Calculated properties

When a neutral Mn vacancy in Sc2Mn3Al in R-3m (24-atom cell, from the pure elements) is calculated with DFT-r2SCAN, the formation energy E_f is 1.89 eV. We ran TM on a neutral O vacancy (site 3 of 8) in SrCa3Sn4O12 in Pm (40-atom cell, from the pure elements) (remark: doubtful: it includes the strain energy of another functional's geometry) and found that its formation energy E_f is 4.51 eV. When neutral interstitial chlorine (Cl_i) in Br2Cl4Cs2Sn in I4/mmm (36-atom cell, from the pure elements) is calculated with DFT-PBEsol, the formation energy E_f is 1.24 eV. We ran SevenNet-l3i5 (machine-learned potential) on a neutral As-on-In antisite (site 2 of 4) in In2PAs in Cm (32-atom cell, from the pure elements) and found that its formation energy E_f is 1.30 eV. We ran DFT-HSE06 on a neutral Se-on-S antisite (site 1 of 5) in Hg2Zn6S5Se3 in R3m (48-atom cell, from the pure elements) and found that its formation energy E_f is 0.02 eV. When a neutral missing yttrium atom (v_Y) (20-fold site) in Al2CuY in C2/m (36-atom cell, from the pure elements) is calculated with DFT-r2SCAN, the formation energy E_f is 3.87 eV. We ran MACE-MPA-0 (machine-learned potential) on a neutral missing aluminum atom (v_Al) (site 1 of 2) in Al2InN4Y in I-4 (40-atom cell, from the pure elements) and found that its formation energy E_f is 7.33 eV. We ran SOGGA on neutral niobium on the arsenic site (Nb_As) in AsNbO4 in P-1 (36-atom cell, from the pure elements) (remark: doubtful: it includes the strain energy of another functional's geometry) and found that its formation energy E_f is -0.63 eV. We ran r²SCAN+SOC on a neutral P vacancy in Hf3P in Cmcm (24-atom cell, Hf-rich) (remark: doubtful: it includes the strain energy of another functional's geometry) and found that its formation energy E_f is 1.38 eV. When a neutral missing sulfur atom (v_S) (4-fold site) in bismuth sulfide in P-1 (30-atom cell, S-rich) is calculated with DFT-PBEsol, the formation energy E_f is 1.46 eV. We ran DFT-PBEsol on a neutral missing palladium atom (v_Pd) in Pd4Sb2Y in P4_2/mnm (28-atom cell, from the pure elements) and found that its formation energy E_f is 1.07 eV. We ran r²SCAN+D3(BJ) on neutral zinc on the aluminum site (Zn_Al) in AlY2Zn in Amm2 (24-atom cell, from the pure elements) and found that its formation energy E_f is 0.25 eV. We ran DFT-PBEsol on neutral interstitial boron (B_i) in AgAl5 in P3m1 (48-atom cell, Al-rich) and found that its formation energy E_f is 1.00 eV. When a neutral missing cadmium atom (v_Cd) (site 5 of 5) in Cd5MgS6 in P3m1 (48-atom cell, from the pure elements) is calculated with r²SCAN+D4, the formation energy E_f is 4.81 eV. We ran TM on neutral interstitial copper (Cu_i) in Al4Ga2P3Sb3 in Pm (48-atom cell, from the pure elements) (remark: doubtful: it includes the strain energy of another functional's geometry) and found that its formation energy E_f is 1.28 eV. We ran DFT-PBEsol on neutral gallium on the antimony site (Ga_Sb) in GaGe2Sb in I-42d (32-atom cell, from the pure elements) and found that its formation energy E_f is 0.15 eV.